DFT results

Task: estimate the DFT-LDA result for GeSi7C2 (space group Cm).
Answer: near-Fermi-level density of states (DOS, window half-width ≈ 0.2 eV) 0.050 states/eV per atom

Q: What does GAM give for In5Sn2 (space group No. 12) (remark: doubtful)?
A: The near-Fermi-level density of states (DOS, window half-width ≈ 0.2 eV) is 0.470 states/eV per atom.

Task: estimate the revTPSS result for Co2Fe3Pt (space group No. 164) (at the lattice parameters of Fe3Co2Ni).
Answer: near-Fermi-level density of states (DOS, window half-width ≈ 0.2 eV) 1.037 states/eV per atom, spin polarization P close to the Fermi level -72.66 % and largest local magnetic moment (spin contribution) 2.751 Bohr magnetons

Task: estimate the DFT-LDA result for Co4CuZr (space group No. 216) (magnetic configuration: parallel).
Answer: near-Fermi-level density of states (DOS, window half-width ≈ 0.2 eV) 1.531 states/eV per atom, spin polarization P close to the Fermi level -51.88 % and largest local magnetic moment (spin contribution) 0.846 Bohr magnetons

Q: What does MS-B86bl give for Ca3Ga (space group No. 123)?
A: The near-Fermi-level density of states (DOS, window half-width ≈ 0.2 eV) is 0.735 states/eV per atom and the average vF is 4.674 10⁵ m/s.

Task: estimate the DFT (PBEsol) result for Al3Co2 (space group No. 164) ((11-20) biaxial strain, ε = -2%).
Answer: near-Fermi-level density of states (DOS, window half-width ≈ 0.2 eV) 0.760 states/eV per atom, E_strained − E_unstrained 10.75 meV/atom and average in-plane stress (σxx + σyy)/2 (tensile > 0) -6.682 GPa

Task: estimate the DFT (r2SCAN) result for Y3Au2Ag3 (space group P-62m) (+3% uniaxial strain along [11-20], other dimensions held).
Answer: near-Fermi-level density of states (DOS, window half-width ≈ 0.2 eV) 0.558 states/eV per atom, E_strained − E_unstrained 7.317 meV/atom and uniaxial stress (tension positive) 3.368 GPa

Task: estimate the r²SCAN-L result for AlCo4Ga3 (space group No. 166) (under 6 GPa).
Answer: near-Fermi-level density of states (DOS, window half-width ≈ 0.2 eV) 0.594 states/eV per atom

Task: estimate the HSE06+D3(BJ) result for hexagonal N3W2.
Answer: near-Fermi-level density of states (DOS, window half-width ≈ 0.2 eV) 0.271 states/eV per atom

Q: What does DFT (r2SCAN) give for Zr2Te (space group Cmcm) (+3% biaxial strain in the (010) plane)?
A: The near-Fermi-level density of states (DOS, window half-width ≈ 0.2 eV) is 0.646 states/eV per atom, the E_strained − E_unstrained is 21.73 meV/atom and the average in-plane stress (σxx + σyy)/2 (tensile > 0) is 4.920 GPa.

Task: estimate the r²SCAN-L result for TaNbVN3 (space group P3m1) (+1% biaxial strain in the (0001) plane).
Answer: near-Fermi-level density of states (DOS, window half-width ≈ 0.2 eV) 0.098 states/eV per atom

Task: estimate the DFT (PBEsol) result for MnNi5 (space group No. 65).
Answer: near-Fermi-level density of states (DOS, window half-width ≈ 0.2 eV) 1.177 states/eV per atom, spin polarization P close to the Fermi level -20.14 % and largest local magnetic moment (spin contribution) 3.071 Bohr magnetons

Q: What does hybrid DFT (HSE06) give for Zr2FeAs2 (space group P63/mmc)?
A: The near-Fermi-level density of states (DOS, window half-width ≈ 0.2 eV) is 0.213 states/eV per atom.

Q: What does hybrid DFT (HSE06) give for AuHf2Ni2 (space group No. 127)?
A: The near-Fermi-level density of states (DOS, window half-width ≈ 0.2 eV) is 0.359 states/eV per atom.

Q: What does LAK give for V3Cr2 (space group R-3m) (on the lattice of V3Mo2)?
A: The near-Fermi-level density of states (DOS, window half-width ≈ 0.2 eV) is 1.147 states/eV per atom.

Q: What does DFT (PBEsol) give for CoIr2Mo (space group No. 40) (uniaxial strain ∥ [100]: +3%)?
A: The near-Fermi-level density of states (DOS, window half-width ≈ 0.2 eV) is 0.745 states/eV per atom, the spin polarization P close to the Fermi level is 4.57 %, the largest local magnetic moment (spin contribution) is 0.576 Bohr magnetons, the E_strained − E_unstrained is 17.82 meV/atom and the uniaxial stress (tension positive) is 13.88 GPa.